DFT results

HSE06 ΔSCF gives an O atom (bonded to 2 Si at 1.61 to 1.62 Å with an angle of 122°; 3.4 Å from the defect's centre; 1.7 Å into the amorphous SiO2 from the interface) at interstitial H (charge -1; 3.8 Å into the amorphous SiO2 from the interface) in a stack of amorphous Al2O3 on amorphous SiO2 (remark: atoms' shifts narrowly missed their lab check; one small model of the interface; atoms move off their sites; not converged with the cell's size) a defect-induced shift in the O 1s binding energy of the same atom of -0.65 eV.
RPBE ΔSCF on r2SCAN+rVV10 geometries gives an O atom (bonded to C, and to 3 Co of the surface) of intact adsorbed acetone on bare Co(0001) (coverage 1.19 per nm²) (remark: not checked against measurements) a core-level O 1s binding-energy shift (relative to O bonded to C in gaseous acetone, after adding the adsorbate-free surface's work function) of -1.51 eV.
PBEsol ΔSCF on r2SCAN geometries predicts that the complex formed by substitutional Y on the Zr site and a vacancy on the O sublattice (Y(Zr)–V(O)) in zircon (ZrSiO₄) (charge +1, atom: O with 2 Si at 1.65 to 1.75 Å and 1 Zr at 2.33 Å, 4.2 Å from the defect) (remark: such values missed their lab check) has an EB(O 1s) − EB(O 1s, perfect crystal) of 1.49 eV.
LAK ΔSCF on r2SCAN geometries predicts that an O atom (neighbours Ga at 1.88 Å (which has 4 O), In at 2.06 Å (4 O), In at 2.08 Å (5 O); 2.71 Å from the defect) at an O vacancy holding one H (charge +1; as H on metal; the missing O was bonded to 4 In; nearest metals In at 2.2 Å, In at 2.2 Å, In at 2.5 Å, In at 2.6 Å and Ga at 3.6 Å) in amorphous ternary oxide containing indium and gallium in a mole ratio of 2 to 1 (remark: not checked against measurements; a learned potential made the glass; without the cell's charged background, about 0.2 eV higher per unit of positive charge) has an O 1s XPS binding energy shift vs. the mean over O atoms in the defect-free film of 0.24 eV.
HSE06 ΔSCF gives an O atom (bonded to 2 Si at 1.62 to 1.66 Å with an angle of 130°; 3.3 Å from the defect's centre; 0.8 Å into the amorphous SiO2 from the interface) at a Si dangling bond (backed by three Si) (charge 0; spin moment 1 μB; 0.9 Å into the Si from the interface) in a stack of SiO₂ on (001) silicon under 1.5% in-plane biaxial compression (remark: atoms' shifts narrowly missed their lab check; one small model of the interface; the mean of any spin-split line) an EB − ⟨EB⟩ for O 1s (average taken inside the amorphous SiO₂ without the defect) of -1.14 eV.
LAK ΔSCF on r2SCAN geometries predicts that an O atom (of a hydroxyl; neighbours Ga at 1.89 Å (which has 4 O), In at 2.22 Å (6 O); H at 0.970 Å; 0.97 Å from the defect) at an O vacancy holding two H (charge +2; as one H on metal and a hydroxyl; the missing O was bonded to 1 In, 1 Ga and 1 Zn; nearest metals Zn at 1.9 Å, Ga at 1.9 Å, In at 2.3 Å, Ga at 3.3 Å and In at 3.7 Å) in amorphous InGaZnO_x (In/Ga/Zn molar ratio 3/2/1) (remark: a learned potential made the glass; without the cell's charged background, about 0.2 eV higher per unit of positive charge) has an O 1s XPS binding energy shift vs. the mean over O atoms in the defect-free film of 2.09 eV.
HSE06 ΔSCF on r2SCAN geometries predicts that an O atom (of a hydroxyl; neighbours In at 2.12 Å (which has 4 O), In at 2.32 Å (5 O), In at 2.60 Å (6 O); H at 0.973 Å; 0.97 Å from the defect) at interstitial H (charge +1; as a hydroxyl; nearest metals In at 2.5 Å, In at 2.7 Å, In at 2.8 Å, Zn at 2.9 Å and Zn at 3.1 Å) in amorphous InGaZnO_x (In/Ga/Zn molar ratio 2/1/3) (remark: a learned potential made the glass; without the cell's charged background, about 0.2 eV higher per unit of positive charge) has an O 1s XPS binding energy shift vs. the mean over O atoms in the defect-free film of 1.97 eV.
HSE06 ΔSCF on r2SCAN geometries predicts that an O atom (neighbours In at 2.10 Å (which has 5 O), In at 2.12 Å (5 O), In at 2.18 Å (6 O), In at 2.54 Å (6 O)) in amorphous ternary oxide containing indium and zinc in a mole ratio of 5 to 1 (defect-free, quenched sample 4) (remark: not checked against measurements; a learned potential made the glass) has an O 1s XPS binding energy shift vs. the mean over O atoms in the defect-free film of -0.26 eV.